DFT results

- MnCoNi2Ge2 (space group P-3m1): r²SCAN magnetization M 0.00 μB/atom
- RhAg₂SiSe₅ (space group P2₁/m): HSE06+D3 magnetization M 0.00 μB/atom
- CuGe₂Sb₂ (space group Pm): r2SCAN+rVV10 magnetization M 0.00 μB/atom
- Al₁₈GaCu₅La₆ (space group P4mm): r²SCAN magnetization M 0.00 μB/atom
- MoNiN₂ (space group Amm2): r²SCAN (remark: the magnetic order is undecided) magnetization M 0.01 μB/atom
- Zr₅O₂N₄I₄ (space group P3̄m1): r2SCAN+rVV10 magnetization M 0.00 μB/atom
- P3N5 (space group P21/c): GGA-PBEsol magnetization M 0.00 μB/atom
- Ru₃O₄ (space group Fd3̄m): r²SCAN (remark: the magnetic order is undecided) magnetization M 0.00 μB/atom